First-principles data

hydroxylated α-cristobalite SiO2(101) (single silanols, 4.9 OH/nm²), band of the O-C stretch of CH3 bonded to O (the higher in wavenumber of 2 such; one mode per cell) at the reacting site after the step O-Hf(OMe)3* → O-HfH(OMe)2* + H2C=O (earlier: Hf(OMe)4 monomer binds at O-H and loses OMe as MeOH), 1.6 nm² cell
functional: rev-vdW-DF2
remark: such values missed their lab check in r2SCAN+rVV10; the product may have lower forms
harmonic wavenumber: 1081 cm-1

Si(110) with adsorbed H covering the rest of the surface, band of the rock of BH2 bonded to two Ge (mixed with the twist of BH2 bonded to two Ge; one mode per cell) at the reacting site after the step B2H6(g) → BH3* + BH3(g) (at two bonded surface atoms (bare Ge and bare Ge)), 1.3 nm² cell
functional: PBEsol
remark: the product may have lower forms
harmonic wavenumber: 588 cm-1

β-Si3N4(0001) with 6.0 NH2 and 6.0 NH per nm², band of the C-H stretch of CH2 bonded to two C (the higher in wavenumber of 2 such; one mode per cell) at the reacting site after the step Ru(chd)(CO)3 → Ru(chd)(CO)2* + CO (chd = 1,3-cyclohexadiene), 1.5 nm² cell
functional: rev-vdW-DF2
remark: such values missed their lab check in r2SCAN+rVV10; the product may have lower forms
harmonic wavenumber: 2971 cm-1

hydroxylated m-ZrO2(-111) with 4.5 bridging OH/nm², band of the bend of OH bonded to Hf and Zr (mixed with the bend of OH bonded to Hf and two Zr; the highest in wavenumber of 3 such; one mode per cell) at the reacting site after the step O-HfCl3* + H2O → O-HfCl2(OH)* + HCl (earlier: HfCl4 binds at O-H and loses Cl as HCl), 1.3 nm² cell
functional: rev-vdW-DF2
remark: such values missed their lab check in r2SCAN+rVV10; the product may have lower forms
harmonic wavenumber: 846 cm-1

amorphous InGaZnO4 with 6.9 OH/nm², band of the Ga-O stretch of OH bonded to Ga (the lower in wavenumber of 2 such; one mode per cell) at the reacting site before the step O-H* + SiMe3(NMe2) → O-SiMe3* + HNMe2, 1.2 nm² cell
functional: rev-vdW-DF2
remark: such values missed their lab check in r2SCAN+rVV10; one small patch, and a learned potential made the glass
harmonic wavenumber: 589 cm-1

ferroelectric orthorhombic HfO2, Mg–C defect pair (Mg_Hf–C_O), charge +2, at a 3-fold site of O, C1 symmetry, local vibrational mode: the highest of 3, mainly a stretch of O-C
functional: RPBE at r²SCAN's lattice
remark: its lab check passed, but had no case like this
harmonic wavenumber: 1278 cm-1